| compound | symmetry | system | theory | remark | E_form [eV] |
|---|---|---|---|---|---|
| TiCoGe2Si2 | No. 160 | neutral native Ti interstitial (Ti_i), 24-atom cell, chemical potentials of the pure elements | PET-OMat-S (machine-learned potential) | - | -0.31 |
| BN | No. 187 | neutral B-site vacancy (VB) (site 1 of 2), 48-atom simulation cell, N-rich chemical potentials | LDA | doubtful: it includes the strain energy of another functional's geometry | 7.52 |
| CsRbI2 | No. 166 | neutral I-site vacancy (VI), 28-atom cell, chemical potentials of the pure elements | PBE | - | 3.66 |
| Ti4C3N | R-3m | neutral N vacancy, 32-atom cell, from the pure elements | r2SCAN | doubtful: it includes the strain energy of another functional's geometry | 3.16 |
| NbMoRu6 | No. 123 | neutral Nb-site vacancy (VNb), (001) biaxial strain ε = +2%, 32-atom cell, relative to the pure elements | LDA | doubtful: it includes the strain energy of another functional's geometry | 5.28 |
| Na2Li4InSb | No. 166 | neutral Sb-on-Li antisite defect (SbLi) (next to 3 In, 6 Li, 4 Na and 1 Sb), 32-atom cell, chemical potentials of the pure elements | PBEsol | doubtful | -0.31 |
| NaLiTaNbO6 | No. 146 | neutral Li-site vacancy (VLi), 40-atom cell, chemical potentials of the pure elements | r2SCAN | - | 5.94 |
| ZrPtSi2 | No. 26 | neutral Pt-site vacancy (VPt), 32-atom cell, chemical potentials of the pure elements | PET-MAD-S 1.6 (machine-learned potential) | - | 2.60 |